With PBEsol, we obtain for FeW3 intermetallic (space group Fm-3m) a bulk modulus of 290 GPa. Calculations on MgHf2Ti3Ni6 intermetallic (space group Immm) with MACE-MPA-0 (machine-learned potential) yield a bulk modulus of 124 GPa. Calculations on cesium copper nickel arsenide (Cs4Cu3NiAs4) (space group P1) with PET-OMat-S (machine-learned potential) yield a bulk modulus of 20 GPa. With PET-OMat-S (machine-learned potential), we obtain for strontium iron rhodium arsenide (SrFeRhAs2) (space group I-4m2) a bulk modulus of 68 GPa. With PBEsol, we obtain for Ag7Zn2Ga2 intermetallic (space group Imm2) a bulk modulus of 107 GPa. Calculations on cesium magnesium iron hydride (Cs2MgFeH6) (space group P-3m1) with LDA yield a bulk modulus of 25 GPa. Calculations on zinc lead selenide (Zn3PbSe4) (space group Pm-3m) with PBEsol yield a bulk modulus of 70 GPa. With PBEsol, we obtain for Mg2Ag3PdZn2 intermetallic (space group Fmmm) a bulk modulus of 100 GPa. Calculations on strontium indium aluminum sulfide (SrInAlS4) (space group P4/nbm) with PET-OMat-S (machine-learned potential) yield a bulk modulus of 32 GPa. With PBEsol, we obtain for TiWNiCu intermetallic (space group P4mm) a bulk modulus of 205 GPa. With PBEsol, we obtain for B2Fe2La3N3 (space group I4/mmm) a bulk modulus of 156 GPa. With MACE-MPA-0 (machine-learned potential), we obtain for In6PSb5 (space group C2/m) a bulk modulus of 47 GPa. Calculations on BaBiCl3I3Li (space group P1) with SevenNet-l3i5 (machine-learned potential) yield a bulk modulus of 17 GPa. With PET-MAD-S 1.6 (machine-learned potential), we obtain for ordered KHf0.75Ti0.25S2 (space group R-3m) a bulk modulus of 59 GPa. Calculations on Ir4BiAs3S4 (space group R3) with r2SCAN yield a bulk modulus of 166 GPa. Calculations on ordered Al0.75Ga0.25SnTe (space group Pm) with r²SCAN+D3(BJ) yield a bulk modulus of 27 GPa. Calculations on FeAl5 intermetallic (space group Pmma) with MACE-MPA-0 (machine-learned potential) yield a bulk modulus of 87 GPa. Calculations on TiCo8 intermetallic (space group I4/mmm) with MEAM (force field) yield a bulk modulus of 194 GPa. Calculations on Bi2Ge2S2Te3 (space group R3m) with rVV10 yield a bulk modulus of 34 GPa. Calculations on La3AlTl3Sn2 (space group Cm) with SevenNet-0 (machine-learned potential) yield a bulk modulus of 48 GPa. Calculations on ZrMn2B2 (space group I4/mmm) with SevenNet-0 (machine-learned potential) yield a bulk modulus of 274 GPa. With HSE06, we obtain for Ag4GeSb3Te8 (space group R-3m) a bulk modulus of 54 GPa. Calculations on Pt2AuZn3 intermetallic (space group P4/mmm) with PBEsol yield a bulk modulus of 176 GPa. With rev-vdW-DF2, we obtain for SSiTe (space group C2) a bulk modulus of 13 GPa. With PET-OMAD-S (machine-learned potential), we obtain for ordered Zn0.5Hg0.5Se0.5Te0.5 (space group C2) a bulk modulus of 47 GPa. With PET-OMAD-S (machine-learned potential), we obtain for AsGa2InP2 (space group Imm2) a bulk modulus of 69 GPa. With PET-OMat-S (machine-learned potential), we obtain for CuCo3Al2 (space group P4/mmm) a bulk modulus of 172 GPa. With r2SCAN, we obtain for BaAg2Ga3 intermetallic (space group P6/mmm) a bulk modulus of 62 GPa. With PET-OMat-S+D3(BJ) (machine-learned potential), we obtain for W2Mo3S4Se6 (space group Cm) a bulk modulus of 56 GPa. Calculations on HfNi4 intermetallic (space group I4/m) with SevenNet-l3i5 (machine-learned potential) yield a bulk modulus of 185 GPa. Calculations on SrGa5 intermetallic (space group P6/mmm) with PET-OMAD-S (machine-learned potential) yield a bulk modulus of 46 GPa. Calculations on ordered Cd0.25Hg0.25Zn0.5Te (space group I-4) with LDA yield a bulk modulus of 52 GPa.